DFT results

When Mo2VSi2 (P4/mbm) (-2.4% biaxial strain in the (001) plane) is calculated with GGA-PBEsol, the electronic density of states near the Fermi level (within about 0.2 eV) is 0.841 states/eV per atom, the E_strain is 14.98 meV/atom and the mean biaxial stress (tension positive) is -6.894 GPa.